First-principles data

Calculations on Mg on Si's site next to interstitial K in alpha-quartz SiO2 [P3221] (charge 0, spin 1/2, about C1 symmetry, nucleus: K with 9 O at 2.43 to 3.07 Å and 1 Mg at 2.78 Å, part of the defect, 4.28 Å from the atom with the most spin) with r²SCAN on HSE06 geometries (remark: HSE06, which gave the structure, may spread the hole too far; the isotropic part lacks core polarization) yield a Fermi contact hyperfine coupling of ³⁹K of 2.65 MHz and a b for ³⁹K (A∥ = a + 2b) of 0.91 MHz.